*N₂O → *N₂ + *O on CO*-precovered Ru(0001), 9.8 CO* nm⁻², 1.02 nm² surface supercell by optB88-vdW//rev-vdW-DF2 (remark: the same calculation in rev-vdW-DF2 missed its lab check on clean surfaces' barriers) → activation barrier from the adsorbed reactant 0.47 eV, reverse activation barrier from the separately adsorbed products 3.29 eV, energy of the transition state relative to the gas-phase reactant -0.38 eV, energy of the transition state less that on the clean surface, both relative to the gas 0.80 eV
C₂H₅(ads) → CH₃CH(ads) + H(ads) on Al-terminated Ni₂Al₃(101̄1) by r2SCAN+rVV10//rev-vdW-DF2 (remark: the same calculation in rev-vdW-DF2 missed its lab check) → activation barrier from the adsorbed reactant 1.57 eV
the reaction Ni(dmap)2* → Ni(dmap)* + dmap* on Ni/Si-terminated NiSi(111) precovered with 10.4 O per nm², 1.54 nm² cell, dmap: 1-dimethylamino-2-propoxide by r2SCAN+rVV10//rev-vdW-DF2 (remark: the same calculation in rev-vdW-DF2 missed its lab check on clean surfaces' barriers; the surface itself rearranges; the layer rearranges into a lower form than its reference; an adsorbed state may be short-lived; the layer has a lower arrangement that the search missed; the barrier may be far too high, as the path may not begin at the reactant's lowest pose; counts from the reactant's rearranged layer; the top may be too high, as its layer is in a higher form than the reactant's; may include a further rebuilding of the surface; a lower path may have been missed) → activation barrier from the adsorbed reactant 1.82 eV
reaction Hf(N(CH3)2)3(NH3)(Cp)* → Hf(HN(CH3)2)(N(CH3)2)2(NH2)(Cp)* on Hf/N-terminated HfN(100) by rev-vdW-DF2 (remark: this method missed its lab check; a much lower path may exist) → activation barrier from the adsorbed reactant 1.72 eV